[DFT-r2SCAN] cubic ZnS, La_i diffusion, path: the lowest for long-range travel, charge +3 (remark: not checked against measurements): migration energy = 0.89 eV, pressure derivative of the migration barrier, dE_m/dP = 3.1 Å^3, biaxial strain sensitivity of the activation energy for migration, (001) plane, tension positive, signed minimum over orientations = -19 meV/%, strain derivative of the migration barrier for biaxial strain in the (001) plane (tensile positive), maximum over orientations = -7 meV/%, smallest signed change in migration barrier per unit tensile strain over all orientations, uniaxial stress along [110] = -48 meV/%, largest (most positive) strain coefficient of the migration energy among orientations, under uniaxial tension along [110] = 32 meV/%
[DD-RSH-CAM] MgZn7Se8 (F-43m), Li_i, ordered phase of the alloy (remark: a lower state may be missing; this method missed its lab check): most positive stable charge = 1 e, minimum stable charge state = 0.00 e
[rev-vdW-DF2] F at a subsurface interstitial site of the Si/Ti-terminated Ti5Si3(0001) surface, 2.1 fluorine atoms per nm², in the most stable of the sites lying up to 2.15 Å under the surface (remark: this method missed its lab check on pure metals; not fully relaxed): fluorine incorporation energy for μ_F = E(HF) − ½ E(H2) (gas-phase references, negative if exothermic) = -1.25 eV
[DFT-r2SCAN] alpha-quartz SiO2 (P3221), C on Si's site next to interstitial H, net spin 0 μB at charge +1 and 1 μB at charge 0, in a metastable form at charge +1 (remark: it has rearranged away from the named sites; one charge is never the lowest (negative U); one vibration describes it poorly; from an extrapolated curve; such barriers missed their lab check, and real ones can be far lower): classical activation energy for electron capture at charge +1, from the CC diagram = 0.18 eV
[r2SCAN+rVV10] wurtzite AlN alloyed with Be and Ge at 8.33% and 8.33% of the cation sites, respectively, zero stress, one Al40Be4Ge4N48 SQS supercell, coherent switching path through the planar layered-hexagonal structure (remark: this method missed its lab check; real films switch at far lower fields): intrinsic Ec from the steepest slope of the path (forward) = 30.3 MV/cm, backward-switching intrinsic Ec, from the steepest gradient of the energy–polarization path = 31.0 MV/cm
[HSE06-D3(BJ)//r2SCAN+rVV10] a-Si2N2O (1.7 NH2 nm⁻², 3.4 OH nm⁻², 3.4 NH nm⁻²), etch step (*N)(*O)2SiF + HF(g) + H2O(g) → (*N)(*O)SiF2 + *OH + H2O(g) (HF breaking the Si-O back bond, with H2O as the proton's relay), reactive Si (initial bond lengths to F, O, O, N of 1.59, 1.62, 1.62, 1.70 Å), scission of the 1.62 Å bond, 1.18 nm² supercell (remark: not checked against measurements; a better way to the gas may need less; its edge-sharing tetrahedra may be unusually reactive; one patch of a glass that a learned potential made; one site of one small amorphous model; the surface is metastable, as it has a lower form): energy required to desorb the volatile reaction product = 0.60 eV
[DD-r2SCAN] 4H-SiC, N_C–V_Si pair, on a hexagonal C lattice site and a quasi-cubic Si lattice site, total spin moment 2 μB in the -1 charge state and 1 μB in the -2 charge state (remark: such values missed their lab check): emission bandwidth at 0 K for electron capture by a center of charge -1 = 0.36 eV, PL band width W(0 K) for hole capture by the -2 state = 0.38 eV
[LAK on r2SCAN geometries] a-InGaZnO (In:Ga:Zn = 3:1:1), O atom (bonded to 2 In and 2 Zn; to 2 In and 1 Zn without the defect; 3.25 Å from the defect) at an O vacancy with one H 3.6 Å away (charge -1; as H on metal; the missing O was bonded to 2 In and 1 Zn; the metals nearest to the vacant site are In at 1.6 Å, In at 2.1 Å, In at 2.2 Å, Zn at 2.6 Å and Zn at 3.1 Å) (remark: such values missed their lab check; a learned potential made the glass; it may ionize in a larger cell; metals trap two of the electrons, and in HSE06 such forms are almost never as stable as charge +1): C_Q (e²qQ/h) of ¹⁷O = 2.09 MHz
[DFT-HSE06] β-Si3N4 (P63/m), Mg on Si's site next to Si on N's site, charge 0, spin 1/2, on the N site with 3 Si at a mean 1.73 Å, about Cs symmetry, nucleus: Mg with 3 N at 2.12 to 2.18 Å and 1 Si at 2.45 Å, part of the defect, 2.53 Å from the atom with the most spin: ²⁵Mg quadrupolar coupling constant CQ = -17.1 MHz, electric field gradient asymmetry parameter = 0.76, spin density integrated over the atom's Voronoi cell = 0.133 electrons, s-orbital spin population in the atom's PAW sphere = -0.001 electrons, spin-up minus spin-down p occupation in the atom's PAW sphere = 0.021 electrons, d-orbital spin population in the atom's PAW sphere = 0.013 electrons
[HSE06+rVV10 on r2SCAN+rVV10 geometries] one Y atom on free-standing graphene with a six-atom hole (one ring) whose 6 rim atoms each carry one F (remark: the same calculation in r2SCAN+rVV10 missed its lab check; a lower state that displaces an atom of the sheet isn't counted): depth of the deepest binding site below the free-atom energy (positive if bound) = 2.26 eV, ΔE at the most stable site, relative to an adatom on the defect-free sheet = -0.57 eV
[harmonic transition-state theory on rev-vdW-DF2] reaction RhO(Cp)* → Rh(Cp)* + O* on Rh(100) (remark: this method missed its lab check on barriers; the barrier may be far too high, as the path may not begin at the reactant's lowest pose): log10 of the backward rate constant in site⁻¹ s⁻¹ at 300 °C and unit coverages = 6.8
[r2SCAN ΔSCF on r2SCAN+rVV10 geometries] clean C54-TiSi2(001), surface Ti atom (bonded to 8 Si, and to N of the adsorbate; 0.1 Å above the adsorbate-free surface's top heavy atom; one of 2 alike) beside intact adsorbed Sn(NMe2)4, surface coverage 0.64 nm⁻² (remark: its lab check passed, but had no case like this; the thin slab distorts; the surface is metastable, as it has a lower form; partly dissociated, with a bond stretched by over 18%; at best metastable, as a reacted form is lower): titanium 2p3/2 core-electron binding energy shift (ΔCEBE) from the same level in the substrate = 0.92 eV, initial-state term of ΔEB(Ti 2p3/2) relative to the substrate line = 1.24 eV, final-state contribution to the Ti 2p3/2 core-level shift relative to the substrate peak = -0.32 eV
[r2SCAN with HSE06 band edges] HfSiO4 (I4_1/amd), Au_Hf (remark: spin-orbit coupling matters here, and is left out; less sure for a partly filled d or f shell; the host's gap may be too narrow): E(1+/0) - E_VBM = 0.89 eV, E_CBM - E(1+/0) = 6.35 eV, E(0/1−) - E_VBM = 1.81 eV, E_CBM - E(0/1−) = 5.44 eV, E(1−/2−) - E_VBM = 2.89 eV, E_CBM - E(1−/2−) = 4.35 eV
[B3LYP-D4/C-PCM] the second transition state in the aqueous cleavage of the Si-O bond of Si(OSiH3)(OH)2-OSiH3 (a cluster model of SiO2) by F⁻, 6 further explicit waters, etchant at 1 mol/L, associative path; at this point: Si-O breaks: length of the Si–O bond to the leaving group = 2.438 Å, imaginary frequency (absolute value) = 98 cm-1
[r2SCAN molecular dynamics] initially bare monoclinic ZrO2(-111), then modified (O replaced by 2 F: 10.5 per nm²), recoil ejection of ZrF from the surface, kick along the outward normal to the group ZrF as a whole with ligands that it shared with its neighbours, which has 3 Zr-O, 4 Zr-F and 1 F-Zr bonds to the surface and whose Zr lies 4.33 Å below the highest atom, 1.33 nm² cell at 0 K, one trajectory after a recoil of 19.78 eV (remark: may be off, as the trajectory didn't conserve energy well): θ of ejected ZrF2O (from the normal, on clearing the surface) = 30 °, in-plane translational energy of ZrF2O on leaving the surface = 0.50 eV, ro-vibrational KE of ZrF2O upon detachment from the surface = 1.75 eV, E_kin of the slab at the instant the ejected ZrF2O clears the surface = 5.02 eV, Δr_max of the slab atoms as the ejected ZrF2O comes clear = 1.25 Å
[BEEF-vdW on rev-vdW-DF2 geometries] fully H-terminated diamond (111), i.e. one H atop each top-layer C, ordered monolayer of the alkene C14H28 (C-H* + R-CH=CH2 → C-CH2CH2R*, R = dodecyl), coverage 4.56 molecules nm⁻², 1 per surface cell (remark: this kind of calculation missed its lab check; such changes were mostly too negative): coating-induced vacuum level shift without band bending = -0.43 eV
[DFT-r2SCAN] Ga3AlP4 (P-43m), Ni on Ga's site, an ordered alloy: no. of unpaired electrons for defect charge 0 = 3, no. of unpaired electrons for defect charge -1 = 2, no. of unpaired electrons for defect charge -2 = 1, μ_Ni in the PAW sphere at defect charge state q = 0 = 1.31 Bohr magnetons, μ_Ni in the PAW sphere at defect charge state q = -1 = 1.16 Bohr magnetons, μ_Ni in the PAW sphere at defect charge state q = -2 = 0.69 Bohr magnetons
[DFT-r2SCAN] Ga-Zn-O in the amorphous phase (Ga:Zn at. ratio 5:1), O atom (neighbours Ga at 1.85 Å (which has 5 O), Ga at 1.90 Å (3 O), Zn at 1.97 Å (5 O); 3.24 Å from the defect) at an O vacancy (charge 0; the missing O was bonded to 3 Ga; nearest metals Ga at 1.5 Å, Ga at 1.7 Å, Ga at 2.9 Å, Ga at 3.0 Å and Zn at 3.5 Å) (remark: not checked against measurements; a learned potential made the glass; with the core hole its sign may differ): initial-state O 1s core-level shift (CLS) from the mean O binding energy in the defect-free film = -0.50 eV, O 1s binding energy shift without final-state effects, relative to the same atom in the absence of the defect = -0.30 eV
[RPBE on rescaled rev-vdW-DF2 geometries] Ga_Co in CoSi2(110) (Co/Si-terminated, site depth 3.8 Å) (remark: the same calculation in rev-vdW-DF2 missed its lab check on pure metals): energy to replace one cobalt atom with gallium, referred to gaseous GaH3 less 3/2 H2 and to ferromagnetic solid cobalt = 1.16 eV
[r2SCAN+rVV10] otherwise H-terminated Si(110), band of the Si-H stretch of SiH bonded to Ge and two Si (one mode per cell) beside the reacting site before the step Si2H6(g) → Si2H5* + H* (at two bonded surface atoms (bare Si and bare Ge)), supercell cross-section 1.3 nm²: mean length of the bonds involved in the stretch = 1.497 Å, Cartesian force constant of the bonded pair projected onto the bond axis = 15.6 eV/Å²
[DFT-PBEsol] Ru(0001), with a full layer of H in fcc hollows, band of the in-plane vibration of H bonded to three Ru (the lower in wavenumber of 2 such; 26 modes per cell), supercell cross-section 1.0 nm² (remark: not checked against measurements): IIR per cell (E ⊥ surface) = 0.1 km/mol
[CCSD(T)//ωB97X-D3(BJ)] gas-phase dissociative ionization e⁻ + Ni(MeCp)F → NiF⁺ + MeCp + 2 e⁻ (remark: not checked against measurements): 0 K thermochemical threshold energy = 13.21 eV
[HSE06 ΔSCF on r2SCAN geometries] In-Ga-O in the amorphous phase (In:Ga at. ratio 2:1), Ga atom (neighbours O at 1.83, 1.90 and 1.92 Å; H at 1.59 Å; nearest metal In at 3.18 Å; 1.59 Å from the defect) at an O vacancy holding two H (charge +2; as one H on metal and a hydroxyl; the missing O was bonded to 1 In and 2 Ga; nearest metals Ga at 2.0 Å, Ga at 2.1 Å, In at 2.4 Å, In at 3.0 Å and Ga at 3.7 Å) (remark: not checked against measurements; a learned potential made the glass; without the cell's charged background, about 0.2 eV higher per unit of positive charge): EB(Ga 2p) − ⟨EB(Ga 2p, defect-free film)⟩ = 0.21 eV
[DFT-HSE06] GaAl7N8 (Cm), Ir_Ga, ordered phase of the alloy (remark: spin-orbit coupling matters here, and is left out; less sure for a partly filled d or f shell; the host's gap may be too narrow): E(1−/2−) - E_VBM = 4.26 eV, E_CBM - E(1−/2−) = 0.97 eV
[HSE06 + one-dimensional multiphonon theory] GaAs, Ag_Ga, M_tot = 2 μ_B at q = 0, M_tot = 1 μ_B at q = -1 (remark: from an extrapolated curve; other routes probably dominate; such values missed their lab check badly, and real capture can be far faster): hole capture cross-section σp at 300 K via direct multiphonon emission, defect charge q = -1 before capture = 1.9e-15 cm², hole capture cross-section σp at 150 K via direct multiphonon emission, defect charge q = -1 before capture = 3.3e-16 cm², hole capture cross-section σp at 450 K via direct multiphonon emission, defect charge q = -1 before capture = 4.9e-15 cm², Cp (300 K, direct multiphonon capture, defect charge q = -1 before capture) = 2.9e-08 cm³/s, Ea(σp) near 300 K, q = -1 before capture = 0.07 eV
[DD-RSH-CAM] alpha-As2Se3, Ni_i (remark: a lower state may be missing; a less sure level; less sure for a partly filled d or f shell; this method missed its lab check): E(2+/1+) - E_VBM = 1.58 eV, E_CBM - E(2+/1+) = 0.58 eV
[LAK with a full core hole on r2SCAN geometries] a-InGaZnO (In:Ga:Zn = 1:4:1), O atom (neighbours Ga at 1.87 Å (which has 4 O), Ga at 1.90 Å (5 O), Zn at 2.00 Å (4 O)), sample 4, generated by quenching, no defect introduced, smeared by 1 eV, energy axis anchored to the peak position measured for ZnO (remark: such values missed their lab check; a learned potential made the glass): photon energy at which the O K-edge absorption cross section first reaches 0.25 Mb = 532.70 eV, O K-edge absorption centroid position in the 528–548 eV window = 538.62 eV, energy of the 1st of 3 peaks in the oxygen K-edge X-ray absorption spectrum = 534.2 eV, hν at the 2nd of 3 O K-edge absorption maxima = 538.6 eV, E_peak (O K-edge absorption, peak 3 of 3) = 545.3 eV
[rev-vdW-DF2] N(CH3)3 adsorbed on Al/Ru-terminated RuAl(110), cell cross-section 1.01 nm^2: work function for an areal density of 1.0 adsorbates per nm² = 3.94 eV, average Bader charge per adsorbate at a coverage of 1.0 nm⁻² = 0.04 e, work function for an areal density of 2.0 adsorbates per nm² = 3.31 eV, average Bader charge per adsorbate at a coverage of 2.0 nm⁻² = 0.01 e
[optB88-vdW on rev-vdW-DF2 geometries] bare NiAl(110), ordered monolayer of the alkyne C6H10 (R-C≡CH → RCC* + ½ H2, R = butyl) (remark: this kind of calculation missed its lab check): grafting density σ with the lower energy per molecule (tested at 3.46 and 4.33) = 4.33 molecules/nm²
[r2SCAN ΔSCF] monoclinic HfO2 (P21/c), Lu on Hf's site next to S on O's site, charge +1, on the O site with 3 Hf at 2.04 to 2.14 Å, atom: S with 1 O at 1.72 Å, 3 Hf at 2.51 to 2.67 Å and 1 Lu at 2.69 Å, part of the defect (remark: such values missed their lab check, which had only other elements): S 2p core-level shift with respect to S_O in the 0 charge state = 2.86 eV, S 2p BE shift due to initial-state effects, relative to the S-on-O defect at q = 0 = 2.80 eV, final-state component of the S 2p CLS (vs. S_O with q = 0) = 0.06 eV
[DFT-HSE06] interstitial O near the interface of amorphous Al2O3 on amorphous In3GaZn2O8, 0.3 Å into the amorphous Al2O3 from interface 1, bonded to 3 Al at charge 0, bonded to 3 Al + 1 In at charge -2 (remark: one site in one model; the defect moves or rebonds away from this site; its depth differs with its charge; this method missed its lab check): isotropic 17O hyperfine splitting constant of the atom bearing the most spin density, in the -1 charge state = -49.8 MHz
[DD-PBE0 on HSE06 geometries] AlN, Li_Al–S_N pair, 0 charge state, S = 1/2, symmetry close to Cs: total aluminum spin population = 0.01 electrons, total lithium spin population = 0.03 electrons, total nitrogen spin population = 0.92 electrons, total sulfur spin population = 0.04 electrons